With rev-vdW-DF2//r²SCAN+rVV10, we obtain for the reaction HF(g) → HF(surface, split or whole) on aminated monoclinic HfO2(001), with 3.8 bridging NH2 and 3.8 bridging OH per nm², after adsorbing 7.6 HF per nm² (1.05 nm² cell) (remark: not checked against measurements; a rebuilt layer, which a real surface needn't reach; the starting surface has a lower form) a mean reaction energy (from zero up to this coverage) of -1.63 eV and a mean reaction energy (from 5.7 per nm² up to this coverage) of -1.32 eV.
With r²SCAN ΔSCF on r²SCAN+rVV10 geometries, we obtain for an O atom (in C2H5O2; bonded to H and C; donating an H bond to O) of reacted acetic acid (turned into C2H5O2 (with H from the slab, on Si)) on α-cristobalite SiO2(101) with 4.9 Si-H per nm² (coverage 0.61 per nm²) (remark: its lab check passed, but had no case like this; other products may be lower) a core-level O 1s binding energy (from the vacuum level of the adsorbate-free surface, calibrated to one measured line) of 538.39 eV, a core-level O 1s binding-energy shift (relative to the substrate's own line) of 0.66 eV, an initial-state part of the O 1s shift (relative to the substrate's own line) of 0.17 eV and a final-state (screening) part of the O 1s shift (relative to the substrate's own line) of 0.49 eV.